{"formula": "TiB2 (titanium diboride)", "sg": "P6/mmm", "case": "Os diffusing by the vacancy mechanism, Ti-site substitutional–vacancy pair, vacancy also on the Ti site", "xc": "DFT-r2SCAN", "net Bader charge of the Os atom in the transition state [e]": 0.02, "local magnetic moment on Os in the transition state [Bohr magnetons]": 0.17, "defect relaxation volume in the saddle-point configuration [Å3]": 5.9, "nearest osmium-boron distance at the transition state [Å]": 2.03, "nearest osmium-titanium distance at the transition state [Å]": 2.38}
{"formula": "Nb4N3", "sg": "I4/mmm", "case": "interstitial Os (Os_i) diffusion", "xc": "DFT-r2SCAN", "Bader charge of Os in the lowest-energy configuration [e]": -1.33, "local magnetic moment on Os in the most stable configuration [Bohr magnetons]": 0, "ΔV_rel (ground state) [Å3]": 18.1, "shortest Os–Nb interatomic distance in the most stable configuration [Å]": 2.32}
{"formula": "Ti3SiC2 (titanium silicon carbide)", "sg": "P63/mmc", "case": "substitutional Os impurity at the C site (Os_C)", "xc": "DFT-r2SCAN", "QTAIM atomic charge q(Os) [e]": -1.60, "Os magnetic moment [Bohr magnetons]": 0, "Ω_rel [Å3]": 19.1, "nearest Os–Ti separation [Å]": 2.24, "nearest Os–Si separation [Å]": 2.65}